(001)-oriented polar orthorhombic HfO2 (space group Pca2_1) between short-circuited (110)-oriented tungsten electrodes, 8 cation planes thick, bcc W strained to fit the film, abrupt single-domain model, polarization counted from cubic fluorite, with 1 O added for each outermost cation at its top interface, polarized away from the top interface | HSE06 band edges on the r²SCAN+rVV10 line-up (remark: this method missed its lab check) | electron barrier (interface that the polarization points away from): 2.57 eV | electron barrier (interface that the polarization points toward): 2.75 eV | hole barrier (interface that the polarization points away from): 3.57 eV | hole barrier (interface that the polarization points toward): 3.39 eV
In on the P sublattice near the interface of an In0.5Ga0.5As film pseudomorphic to InP(001), 8.1 Å into the InP from interface 1, at a site bonded to 4 In | HSE06 (remark: one site in one model; this method missed its lab check) | isotropic In-115 hyperfine coupling of the atom with the most spin (charge state +1): -185.5 MHz
HfSiO4 (space group I41/amd), Co on Hf's site, in its lowest form at each charge | HSE06 (remark: the supercell may bias an open shell's anisotropy; not checked against measurements) | transition level above the valence band top at a hydrostatic volume change of -1.5% (-1/-2): 2.653 eV | transition level above the valence band top at a hydrostatic volume change of +1.5% (-1/-2): 2.368 eV | transition level above the valence band top at -2% biaxial strain in the (001) plane (-1/-2): 2.806 eV | transition level above the valence band top at +2% biaxial strain in the (001) plane (-1/-2): 2.196 eV | transition level above the valence band top at -1% strain under uniaxial stress along [100] in the most favourable orientation (-1/-2): 2.595 eV | transition level above the valence band top at +1% strain under uniaxial stress along [100] in the most favourable orientation (-1/-2): 2.448 eV
Cl transfer to the surface (Si2Cl6* → SiCl2SiCl3* + Cl*) on the Si-terminated TaSi2(10-12) slab with a preadsorbed F layer of 15.7 atoms nm⁻², 1.53 nm² cell | r²SCAN+rVV10//rev-vdW-DF2 (remark: the same calculation in rev-vdW-DF2 missed its lab check on clean surfaces' barriers; the surface itself rearranges; the layer rearranges into a lower form than its reference; the layer has a lower arrangement that the search missed; the barrier may be far too high, as the path may not begin at the reactant's lowest pose; counts from the reactant's rearranged layer; the top may be too high, as its layer is in a higher form than the reactant's; the search may have missed a lower arrangement of the layer; may include a further rebuilding of the surface; no saddle was found on the path) | energy of the proposed path's top above the adsorbed reactant: 2.55 eV
amorphous In-Ga-Zn oxide (In:Ga:Zn = 2:3:1), O atom (bonded to 2 In and 2 Ga; to 1 In and 2 Ga without the defect; 3.02 Å from the defect) at an O vacancy (charge +2; the missing O was bonded to 1 In and 2 Ga; nearest metals Ga at 1.9 Å, Ga at 2.3 Å, In at 2.5 Å, In at 3.0 Å and Ga at 3.2 Å) | HSE06 on r²SCAN geometries (remark: such values missed their lab check; a learned potential made the glass) | quadrupole coupling C_Q of ¹⁷O: -2.63 MHz
aqueous conversion of [Hg(CH2N5)(OH)(H2O)2] (seesaw, singlet, ligand bound by 1 ring N) to [Hg(CH2N5)(OH)(H2O)] (T-shaped, singlet, ligand bound by 1 ring N), balanced by liquid water; ligand, in any protonation state: 5-aminotetrazolate | ωB97M-V/SMD//B3LYP-D4 with 12 explicit outer waters and a learned potential's vibrations (remark: not checked against measurements; unsure by about 10 kJ/mol) | standard Gibbs energy change at 25 °C: 0.0 kJ/mol
amorphous In-Ga-Zn oxide (In:Ga:Zn = 3:2:1), nearest metal to an H on metal at interstitial H (charge -1) | HSE06 ΔSCF on r²SCAN geometries (remark: not checked against measurements; a learned potential made the glass; some sites include a lasting rearrangement of the glass; most sites probably have a lower form) | scatter (1σ) of the core-level Ga 2p binding-energy shift (over 9 sites where that is Ga): 0.15 eV | scatter (1σ) of the core-level Zn 2p binding-energy shift (over 7 sites where that is Zn): 0.21 eV
dissociation of adsorbed Si2H6 into 2 adsorbed SiH3 on Ru(0001) at an acac precoverage of 1.9 nm⁻², 1.59 nm² cell, acac: acetylacetonate | r²SCAN+rVV10//rev-vdW-DF2 (remark: not checked against measurements; an adsorbate has partly split; it may split as it lands; a bond is so stretched that an adsorbate may be little more than its pieces) | reaction energy (each species adsorbed separately): -0.23 eV
chromium disilicide (space group P6_222, No. 180), C40 structure, in tension along [10-10], other stresses relaxed | HSE06 on r²SCAN geometries (remark: the same calculation in r2SCAN missed its lab check) | ideal tensile strength (estimated at r2SCAN's peak strain): 28.2 GPa
monoclinic zirconia, Ru at the Zr position, charge +2, spin 1, about C1 symmetry, nucleus: Zr with 7 O at 2.04 to 2.27 Å, 3.45 Å from the atom with the most spin | HSE06 (remark: hardly checked against measurements for such a metal; the ground state is unsure; the isotropic part lacks core polarization) | axial ⁹¹Zr hyperfine coupling b (A∥ = a + 2b): -1.06 MHz
diamond(111), with one H on each top C atom, etch step (*C)3CH + O(g) → (*C)3C• + OH(g) (O• taking H), 0.88 nm² cell | RPBE//r²SCAN+rVV10 (remark: not checked against measurements; other bonds change too) | reaction energy (from the separated reactants to the separated products): -0.40 eV | reaction energy (from the separated reactants to the adsorbed products, before desorption): -4.09 eV | desorption energy of the gaseous product: 3.69 eV
α-quartz SiO2 (space group P3221), F on O's site next to Hf on Si's site, net spin 1 μB at charge 0 and 0 μB at charge -1, in a metastable form at charge 0 | r2SCAN (remark: one charge is never the lowest (negative U); it has rearranged away from the named sites; such energies were too low in their lab check) | vertical emission energy if radiative (electron capture at charge 0): 0.06 eV | vertical photoionization energy (electron release from charge -1): 4.84 eV | vertical emission energy if radiative (hole capture at charge -1): 1.77 eV | vertical photoionization energy (hole release from charge 0): 6.55 eV
non-crystalline InGaZnO4 carrying 6.9 OH per nm² of surface, N atom (in C12H33HfN4; bonded to 2 C and Hf; one of 2 alike) of reacted Hf(NEtMe)4 (turned into C12H33HfN4 (with H from the slab, on Ga and O)), coverage 0.43 per nm² | PBEsol ΔSCF on r²SCAN+rVV10 geometries (remark: its lab check passed, but had no case like this; one small patch, and a learned potential made the glass; the surface is metastable, as it has a lower form; other products may be lower) | core-level N 1s binding energy (from the vacuum level of the adsorbate-free surface, calibrated to one measured line): 402.21 eV
CaTiO3 (perovskite, 8 f.u.) with 1 Mg-for-Ti and 1 W-for-Ti substitutions, lowest arrangement found, stress-free, space group P1, pseudocubic axes a ≤ b ≤ c, single domain at 0 K and fixed strain | PBEsol (remark: the same calculation in r2SCAN+rVV10 missed its lab check; a very soft mode makes the permittivity uncertain along one axis; functionals disagree over twofold along one direction; the cell is polar, so this may be a frozen ferroelectric's response; r2SCAN+rVV10 overestimates undoped CaTiO3's permittivity) | mean static permittivity: 216 | static permittivity along a: 109 | static permittivity along b: 368 | static permittivity along c: 171
B3 aluminum antimonide, interstitial O, neutral | r2SCAN (remark: rough, as an atom is too loosely held to be harmonic) | stretching force constant between O and Al (the nearest Al): 23.6 eV/Å² | stretching force constant between O and Sb (the nearest Sb): 20.1 eV/Å² | stretching force constant between O and Sb (the 2nd nearest Sb): 1.0 eV/Å² | stretching force constant between O and Al (the 2nd to 3rd nearest Al): 0.2 eV/Å²
single Cs atom on freestanding 1H-phase MoTe2 monolayer with two Te vacancies on opposite faces at nearest sites | r²SCAN+rVV10 (remark: this method missed its lab check) | binding energy (at its deepest site, against the free atom, positive if bound): 2.75 eV | energy relative to the free atom (at the transition state for passing through): -0.63 eV | energy relative to bulk Cs (at its deepest site): -1.97 eV | energy relative to bulk Cs (at the transition state for passing through): 0.15 eV | energy relative to an adatom on the pristine sheet (at its deepest site): -1.03 eV | energy relative to an adatom on the pristine sheet (at the transition state for passing through): 1.09 eV